First-principles data

r2SCAN meta-GGA predicts that the complex formed by a substitutional germanium impurity at the yttrium site and a substitutional germanium impurity at the yttrium site (GeY–GeY) in cubic Y2O3 [Ia-3] has a (2+/0) transition level above the valence band of 2.59 eV and a (0/2-) transition level above the valence band of 3.37 eV.